Simulation summary

Ti2N2O (No. 1), neutral vacancy on the oxygen sublattice (V(O)) (site 1 of 3), cell size N_atoms = 30 by r2SCAN → avg. 1NN radial relaxation around the defect (+ outward, − inward) 0.111 Å, max. displacement of host atoms 0.199 Å
Al4Au3PtLa2 (No. 115), neutral vacancy on the lanthanum sublattice (V(La)), cell size N_atoms = 30 by r2SCAN → avg. 1NN radial relaxation around the defect (+ outward, − inward) -0.020 Å, max. displacement of host atoms 0.062 Å
MoO3 (P1), neutral O vacancy (site 12 of 12), 32-atom cell by PBEsol (remark: doubtful: the result may have an error that comes from the set-up or the analysis) → avg. 1NN radial relaxation around the defect (+ outward, − inward) 0.483 Å
AlNi2Ti (No. 194), neutral nickel-on-titanium antisite (Ni(Ti)), cell size N_atoms = 32 by r2SCAN → avg. 1NN radial relaxation around the defect (+ outward, − inward) -0.007 Å, max. displacement of host atoms 0.118 Å
ZnAgCr4S8 (No. 119), neutral silver-on-chromium antisite (Ag(Cr)), cell size N_atoms = 28 by PBEsol → avg. 1NN radial relaxation around the defect (+ outward, − inward) 0.162 Å, max. displacement of host atoms 0.234 Å
AlLa3O (No. 221), neutral aluminum-on-lanthanum antisite (Al(La)), cell size N_atoms = 40 by r2SCAN → avg. 1NN radial relaxation around the defect (+ outward, − inward) -0.027 Å, max. displacement of host atoms 0.407 Å
SnAgMg (No. 139), neutral vacancy on the magnesium sublattice (V(Mg)), cell size N_atoms = 30 by r2SCAN → avg. 1NN radial relaxation around the defect (+ outward, − inward) -0.085 Å, max. displacement of host atoms 0.222 Å
SnPb6S3Se4 (No. 1), neutral selenium-on-sulfur antisite (Se(S)) (next to 4 Pb and 2 Sn), cell size N_atoms = 28 by PBEsol → avg. 1NN radial relaxation around the defect (+ outward, − inward) 0.057 Å, max. displacement of host atoms 0.073 Å
PbLi2K2O4 (No. 12), neutral vacancy on the potassium sublattice (V(K)), cell size N_atoms = 27 by r2SCAN → avg. 1NN radial relaxation around the defect (+ outward, − inward) -0.038 Å, max. displacement of host atoms 0.274 Å
CoUBa2S6 (No. 225), neutral vacancy on the cobalt sublattice (V(Co)), cell size N_atoms = 40 by PBEsol → avg. 1NN radial relaxation around the defect (+ outward, − inward) 0.077 Å, max. displacement of host atoms 0.077 Å
BiInTi4N2 (No. 187), neutral vacancy on the nitrogen sublattice (V(N)), cell size N_atoms = 32 by r2SCAN → avg. 1NN radial relaxation around the defect (+ outward, − inward) 0.055 Å, max. displacement of host atoms 0.078 Å
Cu5Mg (No. 191), neutral vacancy on the copper sublattice (V(Cu)) (8-fold site), cell size N_atoms = 36 by r2SCAN → avg. 1NN radial relaxation around the defect (+ outward, − inward) -0.082 Å, max. displacement of host atoms 0.133 Å
Al3Ni2Nb (No. 123), neutral vacancy on the niobium sublattice (V(Nb)), cell size N_atoms = 24 by r2SCAN → avg. 1NN radial relaxation around the defect (+ outward, − inward) -0.041 Å, max. displacement of host atoms 0.065 Å
Ti3TaC (C2/m), neutral Ti vacancy (13-fold site), 30-atom cell by r2SCAN → avg. 1NN radial relaxation around the defect (+ outward, − inward) 0.007 Å, max. displacement of host atoms 0.147 Å
Mo2S3Te (No. 10), neutral vacancy on the sulfur sublattice (V(S)) (site 1 of 3), cell size N_atoms = 24 by r2SCAN+D3(BJ) → avg. 1NN radial relaxation around the defect (+ outward, − inward) -0.024 Å, max. displacement of host atoms 0.050 Å
TaTiSi (No. 157), neutral titanium-on-tantalum antisite (Ti(Ta)), cell size N_atoms = 27 by r2SCAN → avg. 1NN radial relaxation around the defect (+ outward, − inward) -0.008 Å, max. displacement of host atoms 0.020 Å
Hf2Co12P7 (P-6), neutral Co vacancy (site 1 of 4), 42-atom cell by r2SCAN → avg. 1NN radial relaxation around the defect (+ outward, − inward) -0.057 Å, max. displacement of host atoms 0.138 Å
Al4GaAu3La2 (No. 115), neutral vacancy on the aluminum sublattice (V(Al)) (site 3 of 3), cell size N_atoms = 30 by r2SCAN → avg. 1NN radial relaxation around the defect (+ outward, − inward) -0.193 Å, max. displacement of host atoms 0.468 Å
SnSi5N8 (No. 6), neutral vacancy on the silicon sublattice (V(Si)) (site 2 of 5), cell size N_atoms = 28 by HSE06 → avg. 1NN radial relaxation around the defect (+ outward, − inward) -0.045 Å, max. displacement of host atoms 1.503 Å
ZnCo2Zr (No. 123), neutral vacancy on the cobalt sublattice (V(Co)), cell size N_atoms = 32 by r2SCAN → avg. 1NN radial relaxation around the defect (+ outward, − inward) 0.004 Å, max. displacement of host atoms 0.063 Å
In5AuLa (No. 123), neutral indium-on-lanthanum antisite (In(La)), cell size N_atoms = 28 by r2SCAN → avg. 1NN radial relaxation around the defect (+ outward, − inward) -0.050 Å, max. displacement of host atoms 0.085 Å
Cu2HfSSe2 (P-1), neutral S-on-Se antisite (6-fold site), 24-atom cell by HSE06 → avg. 1NN radial relaxation around the defect (+ outward, − inward) -0.066 Å, max. displacement of host atoms 0.263 Å
Sc5Si2As (Fmmm), neutral As vacancy, 32-atom cell by r2SCAN → avg. 1NN radial relaxation around the defect (+ outward, − inward) 0.023 Å, max. displacement of host atoms 0.546 Å
AgYS2 (No. 156), neutral yttrium-on-silver antisite (Y(Ag)), cell size N_atoms = 36 by r2SCAN → avg. 1NN radial relaxation around the defect (+ outward, − inward) 0.010 Å, max. displacement of host atoms 0.122 Å
Al4CuPt (No. 12), neutral vacancy on the aluminum sublattice (V(Al)) (next to 1 Cu and 3 Pt), cell size N_atoms = 36 by r2SCAN → avg. 1NN radial relaxation around the defect (+ outward, − inward) -0.017 Å, max. displacement of host atoms 0.057 Å
Mo2V (No. 63), neutral molybdenum-on-vanadium antisite (Mo(V)), cell size N_atoms = 36 by r2SCAN → avg. 1NN radial relaxation around the defect (+ outward, − inward) 0.013 Å, max. displacement of host atoms 0.018 Å
Ce2MgSi2 (No. 127), neutral vacancy on the cerium sublattice (V(Ce)), cell size N_atoms = 30 by PBEsol → avg. 1NN radial relaxation around the defect (+ outward, − inward) -0.020 Å, max. displacement of host atoms 0.089 Å
PtSr2H4 (No. 139), neutral vacancy on the hydrogen sublattice (V(H)) (1-fold site), cell size N_atoms = 35 by r2SCAN → avg. 1NN radial relaxation around the defect (+ outward, − inward) 0.013 Å, max. displacement of host atoms 0.023 Å
SnNiTi10Sb4 (No. 5), neutral nickel-on-titanium antisite (Ni(Ti)) (15-fold site), cell size N_atoms = 32 by r2SCAN → avg. 1NN radial relaxation around the defect (+ outward, − inward) -0.007 Å, max. displacement of host atoms 0.152 Å
SnMg4SiO8 (No. 12), neutral tin-on-magnesium antisite (Sn(Mg)) (4-fold site), cell size N_atoms = 28 by HSE06 → avg. 1NN radial relaxation around the defect (+ outward, − inward) 0.096 Å, max. displacement of host atoms 0.242 Å
Cd4S2SeTe (No. 38), neutral cadmium-on-tellurium antisite (Cd(Te)), cell size N_atoms = 32 by r2SCAN → avg. 1NN radial relaxation around the defect (+ outward, − inward) -0.069 Å, max. displacement of host atoms 0.759 Å
NbTi2Si6 (No. 21), neutral niobium-on-silicon antisite (Nb(Si)) (10-fold site), cell size N_atoms = 36 by r2SCAN → avg. 1NN radial relaxation around the defect (+ outward, − inward) 0.053 Å, max. displacement of host atoms 0.111 Å